Compound; Symmetry; Case; Theory; Remark; Substitution energy [eV]
tetragonal ZrIrGa₅; P4/mmm, tetragonal; Li substituting for Ga (LiGa) (12-fold site), sublattice concentration 1/20; DFT-HSE06; doubtful; -0.36
monoclinic GaAlAsSb; Cm, monoclinic; Zn substituting for Ga (ZnGa) (site 1 of 3), sublattice concentration 1/9; DFT-PBEsol; doubtful; 0.39
trigonal Ge₂BiInTe₅; P3m1, trigonal; Zn substituting for In (ZnIn), sublattice concentration 1/4; r2SCAN+rVV10; -; 0.02
trigonal ordered Sn₀.₁₈₇₅Si₀.₃₁₂₅Ge₀.₅; P3m1, trigonal; In substituting for Si (InSi) (site 1 of 5), sublattice concentration 1/15; MACE-MPA-0 (machine-learned potential); -; 0.44
Mg3Pd2Ag3; P-62m; Cd substituting for Mg, 1 in 9; DFT-HSE06; -; 0.43
monoclinic Cu₂CdGeS₃Se; Cm, monoclinic; Bi substituting for Cd (BiCd), sublattice concentration 1/4; DFT-HSE06; doubtful: it includes the strain energy of another functional's geometry; 2.42
tetragonal Ta₂Co; I4/mcm, tetragonal; Sb substituting for Ta (SbTa), sublattice concentration 1/16; BLYP; doubtful: it includes the strain energy of another functional's geometry; 1.36
rhombohedral Ti₂VMoC₄; R3m, rhombohedral; Al substituting for Ti (Al_Ti) (site 1 of 2), sublattice concentration 1/8; DFT-PBEsol; doubtful: the cells may differ in a second way, such as a distortion that only some of them made, so their differences needn't come from the stated change; 2.83
trigonal YPt₆B₂; P3̄1m, trigonal; C substituting for B (CB), sublattice concentration 1/6; DFT-r2SCAN; -; 2.47
tetragonal SrMg₂Rh₂; I4/mmm, tetragonal; Li substituting for Mg (LiMg), sublattice concentration 1/10; DFT-PBEsol; -; 0.99
tetragonal ordered Hg₀.₅Zn₀.₅S; P4̄m2, tetragonal; P substituting for S (PS), sublattice concentration 1/16; DFT (LDA); -; 1.87
trigonal GdIrIn; P31m, trigonal; Co substituting for Ir (CoIr) (next to 6 Gd and 3 In), sublattice concentration 1/9; DFT-PBEsol; -; 1.26
ilmenite-type nickel titanate; -; Lu substituting for Ti (LuTi), sublattice concentration 1/8; DFT-HSE06; "not the ground state; doubtful: it includes the strain energy of another functional's geometry"; 2.79
hexagonal Y₅Ge₃O; P6₃/mcm, hexagonal; La substituting for Y (LaY) (8-fold site), sublattice concentration 1/20; PET-OMAD-S (machine-learned potential); -; 0.67
enargite-type Cu₃SbS₄; -; Te substituting for Sb (TeSb), sublattice concentration 1/4; vdW-DF3-opt2; doubtful: it includes the strain energy of another functional's geometry; 0.72
tetragonal Pd₉Cu₂Zn; P4/mmm, tetragonal; Al substituting for Zn (AlZn), sublattice concentration 1/4; DFT-r2SCAN; -; -1.12